DFT results

- outward diffusion of N at the stepped Ir(211) surface, the most weakly bound atom of an adsorbed layer of 5.5 N atoms/nm² (4 per cell), with the others left on the surface, from its most stable site 2.15 to 4.3 Å deep to that up to 2.15 Å deep: BEEF-vdW on rescaled rev-vdW-DF2 geometries (remark: not checked against measurements) E_a (overall, without ZPE) 1.54 eV